First-principles data

Formula; Symmetry; Case; Theory; Remark; Critical engineering strain εc at peak tensile stress [%]
tetragonal ZrO2 (zirconia); P4_2/nmc; tetragonal structure, in tension along [001], other stresses relaxed; RPBE; "not checked against measurements; in r2SCAN an instability sets in before the peak"; 15